Calculated properties

Crystal, Theory, Lowest E_f (antisite pair) [eV]
orthorhombic platinum silicide, DFT (r2SCAN), 2.31